First-principles data

crystal & system & method & remark & result \\
\hline
α-cristobalite SiO$_2$ cut along the (101) plane and hydroxylated to 4.9 Q³ Si–OH groups per nm² & etch step (*CH2)2(*O)SiF + HCl(g) → (*CH2)2SiClF + *OH (HCl breaking the Si-O back bond; CH2 in place of two of the site's O neighbours), simulation cell of 1.63 nm² & r²SCAN+rVV10 & this method missed its lab check on barriers; a higher saddle may lie on the way; the saddle covers only a later part of the step; the saddle covers only part of the step & reaction barrier measured from the adsorbed initial state 2.05 eV; saddle-point energy relative to the separated-reactant asymptote 1.53 eV; activation energy of the reverse reaction 1.08 eV \\
clean Si(001)-2×1 with +1.5% in-plane biaxial strain & reaction Si2H6(g) → SiH3* + SiH3* (dissociative adsorption; the two halves go to the two atoms of one dimer) at whichever two nearby dimer atoms give the lowest path (bare Si and bare Si), A = 2.44 nm² per surface cell & rev-vdW-DF2//r²SCAN+rVV10 & r2SCAN+rVV10 missed its lab check on barriers; a lower path may exist & activation energy with respect to the adsorbed reactant 0.60 eV; ΔE$_{TS}$ with reactants at infinite separation as reference 0.08 eV; reverse reaction barrier 2.49 eV; overall energy barrier (largest rise from any state to a later one) 0.60 eV \\